First-principles data

At the ωB97M-V//ωB97X-D3(BJ) level, the gas-phase dissociative ionization e⁻ + MnEt(CO)5 → Mn(CO)5 + C2H5⁺ + 2 e⁻ (remark: not checked against measurements) shows a minimum energy thermochemically required for the reaction at 0 K of 9.82 eV.
At the LAK on r²SCAN geometries level, an H atom (neighbours Ga at 1.54 Å (which has 4 O), In at 2.12 Å (4 O); nearest O at 2.13 and 2.60 Å) at an O vacancy with two H 3.5 and 4.1 Å away (charge 0; as two H on metals; the missing O was bonded to 1 In and 2 Ga; the metals nearest to the vacant site are Ga at 2.0 Å, In at 2.0 Å, Ga at 2.3 Å, In at 3.0 Å and In at 3.5 Å) in amorphous In-Ga-O with In:Ga = 1:2 (remark: such values missed their lab check, which had only other elements; a learned potential made the glass) shows a ²H quadrupole coupling constant C_Q of 0.087 MHz and a quadrupolar asymmetry of 0.17.
At the r2SCAN meta-GGA level, a Ga atom (neighbours O at 1.83, 1.83 and 1.84 Å; H at 1.67 Å; nearest metal Ga at 2.98 Å; 1.67 Å from the defect) at an O vacancy holding one H (charge +1; as H on metal; the missing O was bonded to 3 Ga; nearest metals Ga at 1.9 Å, Ga at 2.2 Å, Ga at 2.5 Å, Ga at 3.4 Å and Ga at 3.4 Å) in amorphous In-Ga-O with In:Ga = 1:5 (remark: such values missed their lab check; a learned potential made the glass; includes a lasting rearrangement of the glass; the sign means little, as η is near 1) shows a gallium-71 quadrupolar coupling C_Q of 12.1 MHz and a quadrupolar asymmetry of 0.90.
According to ωB97M-V/SMD//B3LYP-D4, the TS2 structure on the Si–O cleavage pathway of Si(OH)₂F-OSi(OH)₃ (a molecular model of SiO₂) reacting with HF in water (1 further explicit water, etchant at 1 mol/L, associative path; at this point: H transfer) has a Si-O WBO (bond to leaving group) of 0.66, an IAO partial charge of the central Si of 1.98 e and an IAO charge q(O) of the leaving atom of -1.03 e.
At the ωB97X-D3(BJ) level, the gas-phase oxidative addition of CH₃CH₂I to Mo(CH₂CHCHCH₂)₂ to form Mo(CH₂CHCHCH₂)₂(C₂H₅)I (remark: the path may end in a higher isomer of the product) shows an entropy change of the reaction at 298 K and 1 bar of -222.0 J/(mol K) and a ZPE correction to ΔH_rxn of 17.6 kJ/mol.
According to r²SCAN+rVV10, an O atom (in a molecule with no bond to the surface; bonded to C and Si; one of 3 alike) of intact adsorbed Si(nPr)(OMe)3 on trimethylsilylated α-cristobalite SiO₂(101) (2.4 OSiMe3/nm², 2.4 OH/nm²) (coverage 0.61 per nm²) (remark: one of several forms of this termination) has a length of the O–C bond of 1.42 Å, a length of the O–Si bond of 1.64 Å and a height along the surface normal, measured from the adsorbate-free slab's topmost heavy atom of 0.6 Å.
At the ωB97M-V//ωB97X-D3(BJ) level, the gas-phase reaction PtF₆ + N₂H₄ → Pt(NH₂NH)F₅ + HF shows an Eckart tunneling correction factor for the highest transition state at 100 °C of 1, an Eckart tunneling correction factor for the highest transition state at 200 °C of 1, an Eckart tunneling correction factor for the highest transition state at 300 °C of 1 and an Eckart tunneling correction factor for the highest transition state at 400 °C of 1.
At the RPBE//rev-vdW-DF2 level, the elementary step *SiCl → *Cl + *Si on Rh(100) (remark: not checked against measurements) shows a surface reaction energy ΔE, each adsorbate in its own cell of 0.19 eV.
At the LAK with a full core hole on r²SCAN geometries level, an O atom (neighbours In at 2.11 Å (which has 5 O), In at 2.14 Å (5 O), In at 2.20 Å (5 O); 3.22 Å from the defect) at an O vacancy (charge +2; the missing O was bonded to 3 In; nearest metals In at 2.3 Å, In at 2.5 Å, In at 3.0 Å, In at 3.6 Å and In at 3.7 Å) in amorphous In-Zn oxide (In:Zn = 5:1) (1 eV broadening, energy scale calibrated to ZnO's measured peak) (remark: not checked against measurements; a learned potential made the glass; includes a lasting rearrangement of the glass) shows an O K-edge σ_abs at peak 1 of 6 of 0.74 Mb, a σ_peak (O K-edge, 2nd of 6 peaks) of 0.79 Mb, a σ_peak (O K-edge XAS, peak 3 of 6) of 0.78 Mb, an oxygen K-edge X-ray absorption cross section at peak 4 of 6 of 0.65 Mb, an oxygen K-edge X-ray absorption cross section at peak 5 of 6 of 0.61 Mb and an oxygen K-edge X-ray absorption cross section at peak 6 of 6 of 0.39 Mb.
At the DD-PBE0 on HSE06 geometries level, Si on C's site next to Ti on Si's site in 4H-SiC (P63mc) (4H polytype, charge -1, spin 1/2, on the quasi-cubic site of C and the quasi-cubic site of Si, about Cs symmetry, nucleus: Si with 4 C at 1.84 to 1.89 Å, 3.16 Å from the atom with the most spin, mean of 2 alike) (remark: the isotropic part lacks core polarization) shows a ²⁹Si isotropic hf coupling (Axx + Ayy + Azz)/3 of -13.5 MHz and an axial spin-dipolar term b of the ²⁹Si A-tensor (A∥ = a_iso + 2b) of -0.75 MHz.
According to optB88-vdW on rev-vdW-DF2 geometries, an ordered monolayer of the sulfonic acid C8H18O3S (R-SO3H → RSO3* + H*, R = octyl, H* on a surface anion) on clean RuO₂(110) surface (2.55 molecules per nm², 1 per cell) (remark: this kind of calculation missed its lab check; r2SCAN+rVV10's magnetism here may be an artefact; such changes were mostly too negative; noisy by about 0.05 eV; without spin, though the layer may be magnetic) has an overlayer-induced change in work function ΔW of -1.09 eV.
According to rev-vdW-DF2, c-CH₂CH₂CH₂CH₂CH₂CH₂/Pt(111) has a zero-point energy change on adsorption (ΔZPE) of -0.09 eV, a sum of net atomic Bader charges over the adsorbate of 0.14 e, a ΔΦ (after minus before adsorption) at one adsorbate per 1.29 nm² of -0.72 eV and a harmonic ν_max of the adsorbate of 2971 cm⁻¹.
According to HSE06 ΔSCF on r²SCAN geometries, the Ga-Y pair (Ga_Zr–Y_Zr) in monoclinic ZrO₂ (charge -2, atom: Ga with 6 O at 1.91 to 2.18 Å, part of the defect) (remark: such values missed their lab check, which had only other elements) has a Ga 2p XPS chemical shift vs. Ga on the Zr site (q = -1) of -0.28 eV.
At the RPBE level, Nb_2/F-TiN(111) (full F layer on the next N sites) (lowest form found, including any reaction with the surface) (remark: the same calculation in r2SCAN+rVV10 missed its lab check; it reacts with the surface, and a lower structure may well be missing; an idealized termination) shows an island binding energy per atom with respect to well-separated adatoms (> 0 if bound) of 1.26 eV, a formation energy per atom with respect to bulk metal of 2.56 eV and an average binding energy per atom of the supported cluster, free-atom reference (positive = bound) of 3.83 eV.
According to r²SCAN on r²SCAN+rVV10 geometries, the adsorbed product of the step InMe3 → InMe2* + Me* on clean (100) surface of germanium with p(2×2) ordering of buckled dimers (coverage 0.78 per nm²) (remark: the product may have lower forms) has a change in the vacuum energy level from the adsorbate-free to the adsorbate-covered surface of -0.26 eV.
According to RPBE on rescaled r²SCAN geometries, diffusion of interstitial Br in TiAl (P4/mmm) (remark: not checked against measurements; run without spin, though r2SCAN would give the crystal moments) has a classical energy barrier to three-dimensional migration (no ZPE) of 1.61 eV and an activation energy for three-dimensional migration including r2SCAN zero-point energy of 1.59 eV.